{"compound": "CsHSe", "space_group": "P21/m", "method": "HSE06", "average of the 10 shortest interatomic distances from the Cs site [Å]": 3.688}
{"compound": "CsSe4TeTl", "space_group": "Cm", "method": "r2SCAN", "average of the 10 shortest interatomic distances from the Cs site [Å]": 3.725}